| crystal | symmetry | case | theory | result | measured |
|---|---|---|---|---|---|
| CoPd3 | P63/mmc, hexagonal | +0.75% biaxial strain in the (0001) plane | mBEEF | density of states within about 0.2 eV of the Fermi energy 1.103 states/eV per atom; spin polarization around the Fermi energy -76.62 %; largest atomic spin magnetic moment 2.274 μB | unstrained CoPd3 (phase not stated): ordered moment = 2 μB (for Co, neutron diffraction) |
| Ti2GeN | P63/mmc, hexagonal | - | v2-sregTM | density of states within about 0.2 eV of the Fermi energy 0.527 states/eV per atom | - |
| In2AgCu2Pd3 | R3m, rhombohedral | - | r²SCAN | density of states within about 0.2 eV of the Fermi energy 0.344 states/eV per atom | - |
| GeSnO2Br2 | P4mm, tetragonal | - | r2SCAN+rVV10 | density of states within about 0.2 eV of the Fermi energy 0.491 states/eV per atom | - |
| Ti3Pd3Si2Ge | P-6 | - | LDA (VWN) | density of states within about 0.2 eV of the Fermi energy 0.564 states/eV per atom | - |
| MgCaSb | I4/mmm, tetragonal | -1% uniaxial strain along [001] | BEEF-vdW | density of states within about 0.2 eV of the Fermi energy 0.234 states/eV per atom; energy relative to the unstrained structure 0.739 meV atom⁻¹; uniaxial normal stress (compression negative) -0.842 GPa | - |
| MAX-phase InZr2N | - | +1% uniaxial strain along [0001] | GGA-PBEsol | density of states within about 0.2 eV of the Fermi energy 0.405 states/eV per atom; energy relative to the unstrained structure 0.914 meV atom⁻¹; uniaxial normal stress (compression negative) 1.731 GPa | - |
| Cr7Si | I4/mmm, tetragonal | - | SOGGA11 | density of states within about 0.2 eV of the Fermi energy 0.666 states/eV per atom | - |